Computed values

According to DFT (PBEsol), the band of the skeletal bend at Ge bonded to two F and four O (mixed with the symmetric Ge-F stretch of F bonded to two Ge; 3 modes per cell) on fluorinated rutile GeO2(110), with 5.6 terminal F and 5.6 bridging F per nm² (1.1 nm² cell) (remark: such values missed their lab check in r2SCAN+rVV10) has a harmonic wavenumber (intensity-weighted mean) of 519 cm-1.
At the HSE06 at r2SCAN's lattice level, N on Si's site next to interstitial F in diamond cubic Si (Fd-3m) (charge 0, C1 but nearly Cs symmetry, local vibrational mode: the 2nd highest of 3) shows a harmonic wavenumber (64-site cell, one k-point) of 699 cm-1.
At the r2SCAN meta-GGA level, substitutional Li on the Ga site paired with substitutional Ca on the Ga site in alpha-GaN (charge -2, Cs symmetry, local vibrational mode: the 2nd highest of 5 found about its light atoms, mainly a stretch of N-Li, in a phonon gap) (remark: its lab check passed, but had no case like this; the defect has a further local mode, which wasn't calculated; further local modes may be missing) shows a harmonic wavenumber of 476 cm-1, a harmonic wavenumber (⁶Li in place of ⁷Li at the defect's Li) of 489 cm-1 and a harmonic wavenumber (¹⁵N in place of ¹⁴N at an N 2.04 Å from the defect's Li) of 469 cm-1.
At the r2SCAN+rVV10 level, the band of the bend of OH bonded to two Al and Mo (the 2nd highest in wavenumber of 4 such; one mode per cell) at the reacting site after the step O-H* + MoOCl4 → O-MoOCl3* + HCl on hydroxylated alpha-Al2O3 (0001) carrying 15.3 × 10¹⁴ bridging OH/cm² (cell area 1.4 nm²) (remark: such values missed their lab check in r2SCAN+rVV10; the product may have lower forms) shows a harmonic wavenumber of 1055 cm-1 and a harmonic wavenumber with D in place of H of 790 cm-1.
According to rev-vdW-DF2, the band of the Si-O stretch of OH bonded to Si (mixed with the motion of the slab's own bonds; one mode per cell) at the reacting site before the step O-HfCl3* + H2O → O-HfCl2(OH)* + HCl (earlier: HfCl4 binds at O-H and loses Cl as HCl) on (101) surface of α-cristobalite SiO2 with 4.9 Q³ silanols/nm² (cell area 1.6 nm²) (remark: such values missed their lab check in r2SCAN+rVV10) has a harmonic wavenumber of 902 cm-1.
According to r2SCAN+rVV10, the band of the bend of OH bonded to two Hf (the 2nd highest in wavenumber of 3 such; one mode per cell) at the reacting site before the step O-H* + SiMe3(NMe2) → O-SiMe3* + HNMe2 on hydroxylated m-HfO2(001) surface at a bridging OH coverage of 7.6 nm⁻² (cell area 1.1 nm²) (remark: such values missed their lab check in r2SCAN+rVV10) has a harmonic wavenumber of 716 cm-1 and a harmonic wavenumber with D in place of H of 550 cm-1.
At the ωB97X-D3(BJ) level, gaseous MoO2H⁻ (triplet, anion of: hydridodioxomolybdenum) shows a harmonic wavenumber (mode 1 of 6 in ascending order) of 140 cm-1, a harmonic wavenumber (mode 2 of 6 in ascending order) of 288 cm-1, a harmonic wavenumber (mode 3 of 6 in ascending order) of 622 cm-1, a harmonic wavenumber (mode 4 of 6 in ascending order) of 916 cm-1, a harmonic wavenumber (mode 5 of 6 in ascending order) of 968 cm-1 and a harmonic wavenumber (mode 6 of 6 in ascending order) of 1679 cm-1.
At the ωB97X-D3(BJ) level, gaseous Hf(O)H⁺ (triplet, rearranged, cation of: hydridooxohafnium) shows a harmonic wavenumber (mode 1 of 4 in ascending order) of 411 cm-1, a harmonic wavenumber (mode 2 of 4 in ascending order) of 417 cm-1, a harmonic wavenumber (mode 3 of 4 in ascending order) of 816 cm-1 and a harmonic wavenumber (mode 4 of 4 in ascending order) of 3906 cm-1.
At the r2SCAN meta-GGA level, N on Ge's site next to Si on Ge's site in diamond-cubic Ge (Fd-3m) (at the measured lattice, charge 0, Cs symmetry, local vibrational mode: the 3rd highest of 5, mainly a stretch of Ge-Si) shows a harmonic wavenumber of 375 cm-1, a harmonic wavenumber (64-site cell, one k-point) of 381 cm-1, a harmonic wavenumber (¹⁵N in place of ¹⁴N at the defect's N) of 374 cm-1 and a harmonic wavenumber (³⁰Si in place of ²⁸Si at the defect's Si) of 365 cm-1.
According to ωB97X-D3(BJ), gaseous Mn(CO)⁺ (septet, cation of: carbonylmanganese) has a harmonic wavenumber (mode 1 of 4 in ascending order) of 147 cm-1, a harmonic wavenumber (mode 2 of 4 in ascending order) of 152 cm-1, a harmonic wavenumber (mode 3 of 4 in ascending order) of 201 cm-1 and a harmonic wavenumber (mode 4 of 4 in ascending order) of 2341 cm-1.
At the rev-vdW-DF2 level, the band of the antisymmetric Mo-O stretch of O bonded to Mo and Zn (one mode per cell) at the reacting site after the step O-H* + MoO2Cl2 → O-MoO2Cl* + HCl on hydroxylated wurtzite ZnO(0001) (5.6 bridging OH/nm²) (cell area 1.1 nm²) (remark: such values missed their lab check in r2SCAN+rVV10; the slab has an unscreened polarization field; the product may have lower forms) shows a harmonic wavenumber of 795 cm-1.
At the r2SCAN meta-GGA level, interstitial H next to interstitial H in 2H-WSe2 (P63/mmc) (2H polytype, at the measured lattice, charge 0, Ci but nearly C2h symmetry, local vibrational mode: the 4th highest of 5, mainly a rattling of the whole H2 molecule) shows a harmonic wavenumber of 617 cm-1 and a harmonic wavenumber (D in place of H at both of the defect's H) of 444 cm-1.
According to HSE06 at r2SCAN's lattice, interstitial H next to interstitial N in wurtzite AlN (P63mc) (charge -2, Cs symmetry, local vibrational mode: the highest of 4) has a harmonic wavenumber (72-site cell, one k-point) of 1799 cm-1.
At the HSE06 at r2SCAN's lattice level, substitutional Ta on the Hf site paired with substitutional N on the O site in HfZrO4 (hafnium zirconium oxide) (Pc, #7) (polar orthorhombic phase, Hf and Zr in alternate (001) planes, charge 0, at a 4-fold site of O, C1 symmetry, local vibrational mode: the only one) (remark: its lab check passed, but had no case like this; may lie within the host's longitudinal optical band) shows a harmonic wavenumber of 806 cm-1.
According to ωB97X-D3(BJ), gaseous CFBr2⁺ (singlet, cation of: dibromofluoromethyl radical) has a harmonic wavenumber (mode 1 of 6 in ascending order) of 208 cm-1, a harmonic wavenumber (mode 2 of 6 in ascending order) of 369 cm-1, a harmonic wavenumber (mode 3 of 6 in ascending order) of 497 cm-1, a harmonic wavenumber (mode 4 of 6 in ascending order) of 534 cm-1, a harmonic wavenumber (mode 5 of 6 in ascending order) of 1037 cm-1 and a harmonic wavenumber (mode 6 of 6 in ascending order) of 1379 cm-1.
At the r2SCAN+rVV10 level, the band of the bend of OH bonded to Hf and In (the higher in wavenumber of 2 such; one mode per cell) at the reacting site after the step O-H* + HfCl4 → O-HfCl3* + HCl on hydroxylated bixbyite In2O3(111) slab carrying 3.4 bridge-bonded OH per nm² (cell area 1.8 nm²) (remark: such values missed their lab check in r2SCAN+rVV10; the product may have lower forms) shows a harmonic wavenumber of 834 cm-1 and a harmonic wavenumber with D in place of H of 617 cm-1.
According to PBEsol at r2SCAN's lattice, C on Si's site in β-Si3N4 (P63/m) (charge 0, Cs symmetry, local vibrational mode: the highest of 3, in a phonon gap) (remark: its lab check passed, but had no case like this) has a harmonic wavenumber of 808 cm-1.
At the RPBE at r2SCAN's lattice level, an interstitial N atom paired with an interstitial H atom in 4H-CSi (4H polytype, charge +1, Cs symmetry, local vibrational mode: the 2nd highest of 5, a bend or wag of H across its bond to C) shows a harmonic wavenumber of 1479 cm-1.
According to ωB97X-D3(BJ), gaseous ZnF2⁻ (doublet, anion of: zinc difluoride) has a harmonic wavenumber (mode 1 of 3 in ascending order) of 145 cm-1, a harmonic wavenumber (mode 2 of 3 in ascending order) of 458 cm-1 and a harmonic wavenumber (mode 3 of 3 in ascending order) of 486 cm-1.
According to ωB97X-D3(BJ), gaseous Re(NH2)⁻ (sextet, anion of: amidorhenium) (remark: a structure keeps a stray imaginary mode) has a harmonic wavenumber (mode 2 of 6 in ascending order) of 487 cm-1, a harmonic wavenumber (mode 3 of 6 in ascending order) of 493 cm-1, a harmonic wavenumber (mode 4 of 6 in ascending order) of 1529 cm-1, a harmonic wavenumber (mode 5 of 6 in ascending order) of 3531 cm-1 and a harmonic wavenumber (mode 6 of 6 in ascending order) of 3630 cm-1.
According to ωB97X-D3(BJ), gaseous FeI3⁻ (quintet, anion of: iron triiodide) has a harmonic wavenumber (mode 1 of 6 in ascending order) of 45 cm-1, a harmonic wavenumber (mode 2 of 6 in ascending order) of 46 cm-1, a harmonic wavenumber (mode 3 of 6 in ascending order) of 82 cm-1, a harmonic wavenumber (mode 4 of 6 in ascending order) of 137 cm-1, a harmonic wavenumber (mode 5 of 6 in ascending order) of 268 cm-1 and a harmonic wavenumber (mode 6 of 6 in ascending order) of 269 cm-1.